According to N12, In4GaAs3Sb2 (R3m) (at 3 GPa) has a volume of 28.1 A^3/atom.
According to DFT (PBEsol), Hf5ZrC2 (C2/m) has an electronic DOS in a window of about ±0.4 eV centered on the Fermi energy of 0.793 states/eV per atom, a Voigt–Reuss–Hill shear modulus of 42.65 GPa, a Young's modulus (Voigt–Reuss–Hill average) of 116.0 GPa, a frequency of the highest optical mode at Γ in the computed cell of 608.8 cm^-1, a mixing energy relative to Zr3C and Hf3C in the Immm structure of 5.026 meV atom⁻¹ and a Poisson's ratio (Hill) of 0.360.
At the DFT (PBEsol) level, Ca6STeSe4 (C2/m) shows a transverse sound velocity vt of the polycrystalline aggregate of 2.955 km/s and an elastic-constant Debye temperature TD of 330.0 K.
According to HISS, Sc2InO (R-3m) has a lowest zone-center optical phonon frequency (negative if imaginary) of 106.7 cm^-1.
At the mBEEF level, Li2SrSe2 (P-3m1) shows a ΔHf of -1.75 eV per atom.
According to DFT (PBEsol), Ru3As7P5 (P1) (+3% uniaxial strain along [010], other dimensions held) has a strain energy per atom of 10.84 meV atom⁻¹ and a uniaxial stress σ (positive in tension) of 6.502 GPa.
According to HSE06+D3(BJ), SrCaBi4O8 (Cm) (+2.4% biaxial strain in the (100) plane, other dimensions held) has a theoretical band-gap energy of 3.76 eV.
At the DFT (r2SCAN) level, Be2Si2PSb3 (C2) shows a conduction-band effective mass of 0.38 m₀.